Relaxed structures from a DFT study of interstitial H near the interface of SiO2 on Si(001)

They can include metastable forms and reference structures, such as a clean host or a free molecule. Learned potentials proposed many of the starting structures, and made any amorphous part.

A periodic cell (H7O86Si166, net moment 1 μB), relaxed in r2SCAN:
259
Lattice="12.1738 0 0 0 12.1738 0 -0.3008 0.1299 29.8115" pbc="T T T"
O 5.972 6.077 0.096
Si 9.36 11.254 0.11
O 3.808 1.397 0.204
Si 2.462 8.956 0.4
Si 2.258 0.93 0.533
O 10.419 10.093 0.474
Si 4.484 5.559 0.634
Si 11.729 7.681 0.628
Si 7.115 10.572 0.626
Si 5.286 1.93 0.691
Si 11.908 3.917 0.723
Si 7.46 6.624 0.665
Si 9.56 3.291 0.885
O 9.883 0.31 1.009
Si 2.321 10.99 1.674
Si 3.519 7.347 1.82
Si 6.113 0.089 1.916
Si 1.115 2.444 1.941
Si 7.204 8.595 1.927
Si 10.909 9.436 1.919
Si 8.415 4.974 2.028
Si 12.104 5.873 1.979
Si 4.822 3.744 2.065
Si 9.662 1.403 2.212
Si 4.171 11.571 3.137
Si 5.326 8.018 3.236
Si 0.515 10.425 3.159
Si 2.918 3.151 3.308
Si 1.766 6.649 3.255
Si 9.04 9.1 3.325
Si 7.804 0.699 3.426
Si 11.582 1.793 3.442
Si 6.645 4.294 3.402
Si 10.249 5.563 3.381
Si 1.125 8.558 4.538
Si 3.545 1.231 4.554
Si 5.994 6.188 4.636
Si 4.748 9.816 4.619
Si 10.876 3.688 4.689
Si 2.365 4.926 4.719
Si 8.441 10.971 4.661
Si -0.049 12.12 4.715
Si 7.207 2.493 4.78
Si 9.653 7.352 4.755
Si 1.78 0.62 6.01
Si 5.333 1.85 6.01
Si 0.521 4.315 6.042
Si 4.203 5.539 6.034
Si 11.522 7.981 6.015
Si 2.93 9.166 5.968
Si 6.589 10.382 5.998
Si 10.26 11.568 6.038
Si 9.064 3.081 6.075
Si 7.801 6.744 6.054
Si 5.988 0.039 7.365
Si 9.67 1.238 7.394
Si 1.144 2.464 7.364
Si 4.778 3.688 7.378
Si 8.428 4.911 7.41
Si -0.075 6.144 7.386
Si 3.567 7.364 7.374
Si 7.194 8.573 7.393
Si 10.878 9.768 7.41
Si 2.358 10.979 7.373
Si 7.821 0.65 8.729
Si 11.496 1.867 8.74
Si 2.958 3.09 8.736
Si 10.268 5.531 8.745
Si 1.751 6.734 8.741
Si 9.027 9.164 8.749
Si 0.53 10.409 8.75
Si 4.176 11.596 8.731
Si 6.6 4.281 8.758
Si 5.388 7.948 8.764
Si -0.069 0.066 10.119
Si 3.567 1.26 10.089
Si 7.237 2.467 10.115
Si 10.9 3.701 10.105
Si 2.371 4.908 10.109
Si 5.983 6.099 10.137
Si 9.609 7.326 10.105
Si 1.12 8.56 10.078
Si 4.793 9.793 10.093
Si 8.434 11.008 10.095
Si 5.397 1.848 11.448
Si 11.445 7.959 11.412
Si 2.955 9.167 11.408
Si 1.755 0.68 11.485
Si 9.069 3.11 11.469
Si 0.57 4.286 11.473
Si 4.164 5.495 11.525
Si 7.814 6.683 11.509
Si 6.613 10.399 11.458
Si 10.257 11.642 11.452
Si -0.094 6.135 12.744
Si 9.687 1.308 12.831
Si 3.548 7.388 12.811
Si 7.18 8.548 12.791
Si 10.825 9.784 12.761
Si 2.338 10.97 12.761
Si 6.005 12.221 12.83
Si 1.192 2.499 12.909
Si 4.819 3.638 12.858
Si 8.456 4.868 12.925
Si 1.632 6.936 14.067
Si 8.985 9.208 14.116
Si 0.486 10.385 14.079
Si 4.166 11.491 14.126
Si 7.836 0.75 14.169
Si 11.501 1.921 14.228
Si 10.365 5.529 14.198
Si 5.371 7.958 14.181
Si 3.102 2.902 14.294
Si 6.596 4.213 14.286
H 2.144 5.723 15.054
Si 9.717 7.419 15.436
Si 8.375 11.069 15.443
Si -0.098 12.18 15.445
Si 5.989 6.144 15.495
Si 1.027 8.626 15.541
Si 3.621 1.017 15.625
Si 10.965 3.735 15.649
Si 4.796 9.753 15.571
Si 7.171 2.39 15.766
Si 2.749 4.418 15.999
Si 7.953 6.591 16.659
Si 10.28 11.44 16.74
Si 1.793 0.074 16.832
Si 2.84 9.329 16.815
Si 6.455 10.925 16.797
Si 8.923 3.561 16.901
Si 11.248 8.472 16.881
Si 5.548 1.045 17.017
Si 0.709 4.223 17.047
O 8.327 5.072 17.145
Si 4.496 5.469 17.168
O 10.726 9.958 17.288
O 2.33 10.787 17.357
O 0.502 5.745 17.607
H 10.026 0.152 17.907
H 5.252 4.441 17.945
O 7.831 7.611 17.929
O 3.062 8.341 18.122
O 1.286 0.74 18.229
O 6.916 10.162 18.191
O 9.266 3.101 18.438
O 0.84 3.299 18.391
O 11.393 7.812 18.366
Si 4.165 7.277 18.678
Si 11.786 6.325 18.83
Si 7.032 8.677 18.834
O 10.459 5.43 18.989
O 5.526 8.111 18.987
Si 1.549 2.046 19.127
Si 4.584 1.364 19.211
O 3.166 2.209 19.257
Si 9.722 4.135 19.613
O 4.308 12.034 19.804
O 5.598 2.152 20.204
O 0.478 6.351 20.175
O 3.724 6.721 20.162
O 7.833 8.802 20.228
O 8.447 4.659 20.436
O 10.785 3.379 20.532
O 0.8 1.863 20.55
H 2.134 10.993 20.6
O 6.09 5.729 20.796
O 7.986 1.458 21.06
H 2.442 7.958 21.148
O 8.704 11.136 21.145
Si 3.463 11.387 21.056
O 10.576 0.845 21.174
Si 11.538 2.154 21.238
Si 4.723 6.352 21.407
Si 6.549 2.037 21.509
Si 7.299 4.934 21.517
Si 8.123 9.685 21.552
Si 9.086 0.435 21.664
Si 0.563 6.936 21.675
O 4.225 10.098 21.672
O 1.752 8.019 21.817
O 6.755 3.525 22.109
O 11.341 7.648 22.05
O 3.351 0.347 22.21
O 5.076 7.696 22.218
O 4.023 5.233 22.332
O 6.73 9.812 22.349
O 9.207 9.019 22.525
O 5.864 1.086 22.639
O 0.771 5.654 22.642
Si 5.238 9.258 22.6
O 11.771 2.622 22.768
O 7.795 5.85 22.76
Si 4.338 1.136 23.212
O 3.893 2.683 23.177
O 9.97 4.559 23.211
Si 10.412 8.228 23.224
O 8.989 0.554 23.278
Si 3.878 4.229 23.593
Si 10.994 3.502 23.881
Si 8.964 5.65 23.862
O 9.766 7.027 24.109
Si 1.07 5.3 24.183
O 11.3 9.149 24.224
O 4.964 9.432 24.196
O 2.457 4.505 24.297
O 11.27 0.232 24.463
Si 9.823 0.937 24.6
O 4.243 0.449 24.683
O 5.045 4.503 24.69
O 10.081 2.523 24.782
O -0.094 4.321 24.756
O 1.129 6.669 25.023
O 1.684 12.001 24.952
O 4.801 7.048 25.13
O 8.38 5.118 25.263
Si 5.425 8.505 25.449
O 7.053 8.493 25.593
Si 0.207 12.162 25.6
Si 11.175 9.381 25.832
Si 3.075 12.277 25.752
O 9.037 0.442 25.897
Si 4.942 5.618 25.863
O 9.579 9.433 26.08
O -0.249 10.754 26.3
Si 1.109 7.377 26.474
O 2.253 8.521 26.497
O 0.302 1.324 26.556
O 11.855 8.137 26.638
Si 8.066 9.262 26.608
O 2.899 1.396 26.722
Si 7.745 5.071 26.74
O 3.297 11.005 26.719
O 3.67 5.255 26.77
O 6.277 5.745 26.755
O 7.44 10.744 26.817
O 4.811 8.973 26.877
O 7.453 3.545 27.172
Si 3.315 9.48 27.248
Si 8.257 12.09 27.186
Si 1.547 1.931 27.448
O 1.742 3.551 27.61
O 1.373 6.208 27.585
O 7.25 1.029 27.764
Si 2.467 5.009 27.81
O 8.731 5.865 27.759
O 8.17 8.463 28.006
Si 7.274 2.516 28.397
O 9.314 11.729 28.356
Si 8.737 7.148 28.784
O 3.014 9.388 28.838
O 1.262 1.213 28.876
H -0.167 4.29 29.126
O 5.881 2.625 29.233
H 6.03 10.485 29.193
O 8.551 2.797 29.341
O 3.148 5.16 29.275
O 10.266 7.423 29.317
O 0.666 8.462 29.808

A periodic cell (H7O86Si166, net moment 1 μB), relaxed in r2SCAN:
259
Lattice="12.1738 0 0 0 12.1738 0 -0.3008 0.1299 29.8115" pbc="T T T"
O 0.976 8.329 0.002
O 5.983 6.073 0.103
Si 9.37 11.25 0.111
O 3.822 1.39 0.212
Si 2.472 8.951 0.404
Si 2.272 0.925 0.54
O 10.43 10.091 0.479
Si 4.494 5.554 0.637
Si 11.737 7.678 0.631
Si 7.126 10.567 0.631
Si 5.3 1.924 0.699
Si 11.919 3.911 0.73
Si 7.471 6.619 0.673
Si 9.571 3.286 0.891
O 9.888 0.307 1.01
Si 2.335 10.983 1.683
Si 3.53 7.343 1.825
Si 6.125 0.082 1.925
Si 1.127 2.436 1.948
Si 7.216 8.591 1.935
Si 10.919 9.432 1.923
Si 8.425 4.967 2.034
Si 12.114 5.87 1.982
Si 4.833 3.739 2.07
Si 9.673 1.396 2.217
Si 4.186 11.562 3.149
Si 5.338 8.011 3.243
Si 0.526 10.418 3.164
Si 2.93 3.142 3.315
Si 1.777 6.642 3.259
Si 9.052 9.096 3.333
Si 7.816 0.692 3.434
Si 11.594 1.784 3.447
Si 6.655 4.287 3.411
Si 10.26 5.557 3.385
Si 1.137 8.551 4.544
Si 3.557 1.222 4.563
Si 6.006 6.181 4.645
Si 4.765 9.806 4.633
Si 10.889 3.681 4.691
Si 2.377 4.919 4.723
Si 8.454 10.966 4.672
Si -0.038 12.111 4.722
Si 7.217 2.485 4.789
Si 9.665 7.345 4.76
Si 1.79 0.61 6.018
Si 5.343 1.838 6.021
Si 0.533 4.307 6.046
Si 4.214 5.53 6.042
Si 11.534 7.973 6.02
Si 2.942 9.157 5.975
Si 6.608 10.371 6.016
Si 9.079 3.076 6.079
Si 7.815 6.738 6.063
Si 10.272 11.563 6.05
Si 9.683 1.238 7.404
Si 1.152 2.455 7.367
Si 4.788 3.678 7.386
Si 8.446 4.905 7.416
Si -0.06 6.137 7.391
Si 3.579 7.354 7.381
Si 7.22 8.561 7.415
Si 10.887 9.759 7.417
Si 2.368 10.968 7.382
Si 5.996 12.2 7.38
Si 7.833 0.645 8.735
Si 2.964 3.075 8.738
Si 4.182 11.576 8.749
Si 11.508 1.869 8.754
Si 6.617 4.272 8.759
Si 10.288 5.525 8.755
Si 1.764 6.726 8.75
Si 5.401 7.939 8.771
Si 9.058 9.147 8.781
Si 0.536 10.399 8.755
Si -0.069 0.056 10.119
Si 3.567 1.246 10.095
Si 7.246 2.462 10.123
Si 10.916 3.707 10.126
Si 2.38 4.894 10.11
Si 6.008 6.093 10.132
Si 9.658 7.303 10.145
Si 1.127 8.553 10.087
Si 4.795 9.768 10.117
Si 8.44 11.004 10.1
Si 5.398 1.846 11.449
Si 2.947 9.144 11.433
Si 1.749 0.659 11.486
Si 9.078 3.11 11.479
Si 0.591 4.296 11.505
Si 4.184 5.481 11.504
Si 7.835 6.68 11.514
Si 11.503 7.929 11.477
Si 6.619 10.398 11.464
Si 10.26 11.635 11.457
Si 9.687 1.301 12.835
Si 3.567 7.347 12.807
Si 7.207 8.552 12.788
Si 10.829 9.776 12.765
Si 2.332 10.959 12.776
Si 5.995 12.221 12.83
Si 1.187 2.476 12.903
Si 4.819 3.637 12.856
Si 8.477 4.876 12.932
Si 0.021 6.133 12.852
Si 5.387 7.976 14.148
Si 8.997 9.203 14.125
Si 0.48 10.345 14.088
Si 4.142 11.539 14.137
Si 7.824 0.752 14.162
Si 11.498 1.903 14.238
Si 10.395 5.531 14.218
Si 3.059 2.983 14.288
Si 6.594 4.228 14.288
Si 1.931 6.768 14.462
H 3.148 7.314 15.357
Si 8.349 11.066 15.434
Si 5.953 6.158 15.491
Si 9.701 7.408 15.458
Si 4.744 9.755 15.548
Si -0.113 12.145 15.451
Si 3.588 1.084 15.631
Si 0.966 8.621 15.617
Si 10.922 3.715 15.662
Si 2.525 4.799 15.669
Si 7.146 2.388 15.757
Si 7.917 6.585 16.659
Si 10.238 11.454 16.745
Si 1.775 0.107 16.831
Si 2.791 9.366 16.843
Si 6.416 10.914 16.776
Si 8.88 3.553 16.902
Si 11.179 8.495 16.938
Si 5.53 1.042 17.006
Si 0.671 4.312 16.971
O 8.279 5.063 17.146
Si 4.324 5.531 17.055
O 10.639 9.977 17.339
O 2.365 10.854 17.384
O 0.401 5.796 17.597
H 4.907 4.367 17.792
H 9.989 0.206 17.882
O 7.825 7.615 17.922
O 1.24 0.796 18.206
O 3.04 8.405 18.165
O 6.877 10.156 18.173
O 1.004 3.381 18.275
O 9.223 3.099 18.441
O 11.321 7.846 18.429
Si 4.126 7.291 18.657
Si 11.711 6.345 18.848
Si 7.009 8.675 18.821
O 10.381 5.453 18.989
O 5.513 8.084 18.966
Si 1.572 2.102 19.081
Si 4.602 1.351 19.209
O 3.187 2.192 19.25
Si 9.672 4.142 19.608
O 4.331 12.026 19.813
O 3.704 6.715 20.143
O 5.618 2.146 20.194
O 0.425 6.324 20.179
O 7.813 8.816 20.213
O 8.404 4.645 20.448
O 0.791 1.96 20.492
O 10.761 3.406 20.51
H 2.134 11.006 20.584
O 6.064 5.725 20.798
O 7.999 1.48 21.077
H 2.408 7.953 21.098
O 8.701 11.15 21.125
Si 3.461 11.392 21.054
O 10.586 0.865 21.152
Si 11.533 2.189 21.207
Si 4.697 6.357 21.396
Si 6.548 2.036 21.513
Si 7.264 4.931 21.531
Si 8.114 9.7 21.535
Si 9.1 0.442 21.653
Si 0.542 6.929 21.669
O 4.21 10.101 21.682
O 1.728 8.018 21.779
O 6.723 3.523 22.128
O 11.325 7.643 22.057
O 3.342 0.353 22.207
O 5.059 7.701 22.206
O 3.998 5.242 22.331
O 6.722 9.82 22.336
O 9.201 9.034 22.507
O 5.86 1.075 22.633
O 0.772 5.658 22.644
Si 5.232 9.26 22.595
O 11.765 2.646 22.741
O 7.769 5.849 22.769
Si 4.335 1.135 23.207
O 3.897 2.684 23.17
O 9.961 4.575 23.205
Si 10.393 8.237 23.22
O 9.012 0.534 23.27
Si 3.871 4.23 23.587
Si 10.986 3.513 23.864
Si 8.948 5.657 23.861
O 9.735 7.043 24.106
Si 1.069 5.298 24.182
O 11.287 9.152 24.222
O 4.972 9.43 24.195
O 2.449 4.492 24.297
O 11.288 0.243 24.462
Si 9.835 0.936 24.593
O 4.245 0.45 24.68
O -0.103 4.324 24.749
O 5.039 4.507 24.682
O 10.077 2.525 24.759
O 1.137 6.664 25.028
O 1.692 11.999 24.958
O 4.804 7.049 25.13
O 8.381 5.116 25.265
Si 5.43 8.504 25.449
O 7.058 8.491 25.599
Si 0.215 12.162 25.604
Si 11.177 9.38 25.831
Si 3.083 12.277 25.755
O 9.053 0.44 25.893
Si 4.942 5.617 25.859
O 9.583 9.43 26.091
O -0.247 10.754 26.297
Si 1.115 7.375 26.476
O 2.258 8.521 26.501
O 0.311 1.321 26.565
O 11.86 8.137 26.634
Si 8.069 9.262 26.614
O 2.909 1.396 26.726
Si 7.746 5.072 26.742
O 3.306 11.005 26.723
O 3.67 5.255 26.767
O 6.275 5.74 26.754
O 7.447 10.746 26.818
O 4.817 8.972 26.878
O 7.459 3.548 27.18
Si 8.272 12.09 27.183
Si 3.321 9.479 27.251
Si 1.557 1.928 27.455
O 1.749 3.549 27.617
O 1.378 6.208 27.591
O 7.266 1.03 27.762
Si 2.473 5.008 27.812
O 8.731 5.87 27.759
O 8.171 8.466 28.017
Si 7.287 2.514 28.402
O 9.324 11.724 28.356
Si 8.742 7.15 28.788
O 3.022 9.386 28.842
O 1.276 1.208 28.882
H -0.155 4.28 29.133
O 5.896 2.616 29.242
H 6.036 10.479 29.2
O 8.566 2.795 29.345
O 3.16 5.159 29.276
O 10.273 7.421 29.32

A periodic cell (H7O86Si166, net moment 1 μB), relaxed in r2SCAN:
259
Lattice="12.1738 0 0 0 12.1738 0 -0.3008 0.1299 29.8115" pbc="T T T"
O 0.974 8.327 0.001
O 5.98 6.069 0.103
Si 9.366 11.249 0.111
O 3.818 1.388 0.212
Si 2.469 8.95 0.405
Si 2.268 0.924 0.54
O 10.424 10.088 0.477
Si 4.491 5.552 0.639
Si 11.735 7.677 0.631
Si 7.121 10.566 0.629
Si 5.296 1.922 0.7
Si 11.915 3.908 0.731
Si 7.468 6.617 0.673
Si 9.568 3.284 0.892
O 9.885 0.304 1.012
Si 2.33 10.982 1.681
Si 3.526 7.34 1.825
Si 6.121 0.079 1.925
Si 1.123 2.434 1.949
Si 7.21 8.588 1.933
Si 10.914 9.431 1.922
Si 8.421 4.965 2.035
Si 12.109 5.868 1.982
Si 4.828 3.736 2.072
Si 9.668 1.395 2.218
Si 4.18 11.56 3.147
Si 5.332 8.009 3.242
Si 0.521 10.416 3.163
Si 2.925 3.14 3.317
Si 1.771 6.64 3.26
Si 9.046 9.094 3.33
Si 7.812 0.689 3.435
Si 11.589 1.781 3.449
Si 6.65 4.283 3.412
Si 10.255 5.555 3.386
Si 1.129 8.548 4.543
Si 3.551 1.219 4.564
Si 5.998 6.178 4.644
Si 4.757 9.804 4.63
Si 10.883 3.678 4.693
Si 2.369 4.917 4.725
Si 8.449 10.962 4.67
Si -0.043 12.108 4.722
Si 7.21 2.481 4.791
Si 9.657 7.343 4.759
Si 1.784 0.605 6.019
Si 5.336 1.833 6.024
Si 0.525 4.305 6.05
Si 4.206 5.528 6.042
Si 11.526 7.971 6.019
Si 2.934 9.155 5.973
Si 6.6 10.371 6.011
Si 10.268 11.556 6.05
Si 9.072 3.071 6.079
Si 7.806 6.736 6.061
Si 9.676 1.229 7.4
Si 1.144 2.45 7.368
Si 4.779 3.676 7.385
Si 8.437 4.902 7.413
Si -0.073 6.136 7.392
Si 3.57 7.354 7.38
Si 7.21 8.563 7.408
Si 10.885 9.755 7.423
Si 2.361 10.962 7.384
Si 5.989 12.193 7.384
Si 7.828 0.639 8.734
Si 11.499 1.856 8.75
Si 2.958 3.069 8.74
Si 1.752 6.729 8.747
Si 6.608 4.266 8.757
Si 10.273 5.524 8.754
Si 5.393 7.944 8.764
Si 9.045 9.147 8.775
Si 0.537 10.391 8.766
Si 4.174 11.566 8.753
Si -0.072 0.051 10.124
Si 3.564 1.239 10.097
Si 7.237 2.456 10.117
Si 10.899 3.694 10.112
Si 2.357 4.894 10.1
Si 6.004 6.1 10.118
Si 9.637 7.308 10.14
Si 1.129 8.544 10.105
Si 4.788 9.76 10.127
Si 8.438 11 10.103
Si 5.398 1.831 11.447
Si 1.749 0.654 11.49
Si 9.063 3.105 11.473
Si 0.566 4.278 11.484
Si 4.181 5.467 11.475
Si 7.817 6.682 11.518
Si 11.476 7.93 11.465
Si 2.956 9.123 11.456
Si 6.615 10.397 11.466
Si 10.259 11.629 11.463
Si 9.68 1.301 12.83
Si 4.81 3.63 12.84
Si -0.048 6.107 12.819
Si 7.198 8.559 12.796
Si 10.833 9.772 12.778
Si 2.338 10.952 12.782
Si 6 12.219 12.836
Si 1.186 2.48 12.9
Si 8.444 4.865 12.927
Si 3.554 7.281 12.94
H 4.037 5.84 13.617
Si 8.994 9.206 14.135
Si 0.498 10.335 14.102
Si 4.142 11.562 14.144
Si 7.827 0.756 14.17
Si 11.493 1.909 14.223
Si 10.348 5.516 14.202
Si 5.402 8.017 14.202
Si 3.047 3.024 14.289
Si 6.572 4.239 14.284
Si 1.687 6.712 14.292
Si 8.367 11.077 15.449
Si -0.102 12.161 15.431
Si 5.982 6.181 15.506
Si 9.719 7.409 15.454
Si 3.59 1.116 15.635
Si 2.493 4.9 15.613
Si 1.032 8.57 15.588
Si 4.776 9.808 15.577
Si 10.924 3.717 15.651
Si 7.148 2.406 15.756
Si 7.944 6.595 16.675
Si 10.274 11.453 16.738
Si 1.774 0.119 16.818
Si 2.827 9.368 16.839
Si 6.445 10.945 16.802
Si 8.892 3.558 16.902
Si 0.682 4.328 16.949
Si 11.236 8.479 16.917
Si 5.538 1.066 17.011
Si 4.299 5.59 17.023
O 8.3 5.07 17.156
O 10.71 9.972 17.29
O 2.324 10.84 17.342
O 0.396 5.795 17.605
H 4.788 4.366 17.727
H 10.032 0.178 17.898
O 7.851 7.631 17.935
O 1.258 0.785 18.212
O 1.029 3.372 18.23
O 3.063 8.438 18.184
O 6.894 10.172 18.195
O 9.239 3.103 18.441
O 11.339 7.853 18.423
Si 4.14 7.312 18.668
Si 7.029 8.686 18.833
Si 11.712 6.351 18.855
O 10.376 5.471 19.003
O 5.534 8.089 18.975
Si 1.581 2.107 19.067
Si 4.607 1.362 19.213
O 3.194 2.202 19.253
Si 9.674 4.151 19.61
O 4.335 12.033 19.809
O 3.713 6.726 20.146
O 5.62 2.153 20.203
O 0.43 6.33 20.183
O 7.828 8.819 20.228
O 8.399 4.641 20.445
O 0.792 1.981 20.476
O 10.765 3.422 20.515
H 2.141 11.011 20.583
O 6.066 5.726 20.803
O 10.591 0.877 21.147
O 8.002 1.483 21.077
H 2.411 7.965 21.109
O 8.714 11.154 21.131
Si 3.468 11.398 21.052
Si 11.538 2.201 21.203
Si 4.703 6.364 21.401
Si 6.553 2.04 21.52
Si 7.267 4.932 21.535
Si 8.123 9.707 21.548
Si 9.107 0.45 21.653
Si 0.544 6.936 21.673
O 4.216 10.108 21.681
O 1.726 8.029 21.783
O 6.729 3.526 22.137
O 11.323 7.646 22.06
O 3.347 0.358 22.205
O 5.068 7.709 22.207
O 4 5.251 22.334
O 6.727 9.832 22.342
O 9.205 9.043 22.526
O 5.865 1.077 22.638
O 0.777 5.666 22.647
Si 5.238 9.268 22.598
O 11.775 2.65 22.739
O 7.777 5.853 22.769
Si 4.338 1.139 23.209
O 3.902 2.689 23.17
O 9.966 4.575 23.207
Si 10.398 8.238 23.229
O 9.019 0.544 23.269
Si 3.875 4.234 23.589
Si 10.994 3.514 23.864
Si 8.954 5.656 23.864
O 9.742 7.041 24.112
Si 1.074 5.303 24.185
O 11.296 9.149 24.229
O 4.974 9.435 24.197
O 2.453 4.495 24.299
O 11.29 0.239 24.463
Si 9.841 0.938 24.595
O 4.246 0.453 24.681
O 5.043 4.511 24.683
O 10.088 2.525 24.762
O -0.098 4.327 24.75
O 1.141 6.668 25.032
O 1.694 11.997 24.96
O 4.803 7.053 25.131
O 8.382 5.114 25.266
Si 5.432 8.507 25.45
O 7.06 8.492 25.598
Si 0.218 12.161 25.606
Si 11.18 9.38 25.838
Si 3.085 12.278 25.757
O 9.054 0.443 25.893
Si 4.944 5.621 25.86
O 9.586 9.429 26.093
O -0.245 10.755 26.303
Si 1.118 7.378 26.481
O 2.261 8.524 26.503
O 0.312 1.322 26.564
O 11.863 8.138 26.642
Si 8.07 9.262 26.615
O 2.91 1.397 26.728
Si 7.746 5.073 26.743
O 3.31 11.007 26.726
O 3.672 5.256 26.769
O 6.277 5.745 26.754
O 7.45 10.747 26.816
O 4.819 8.974 26.88
O 7.455 3.549 27.182
Si 8.272 12.091 27.182
Si 3.324 9.481 27.254
Si 1.557 1.93 27.455
O 1.749 3.55 27.614
O 1.381 6.21 27.594
O 7.264 1.031 27.759
Si 2.474 5.008 27.813
O 8.732 5.869 27.759
O 8.169 8.466 28.017
Si 7.284 2.513 28.402
O 9.322 11.727 28.357
Si 8.74 7.149 28.788
O 3.023 9.386 28.844
O 1.274 1.211 28.882
H -0.158 4.277 29.133
O 5.893 2.613 29.243
H 6.033 10.48 29.197
O 8.562 2.793 29.345
O 3.16 5.154 29.277
O 10.271 7.421 29.319
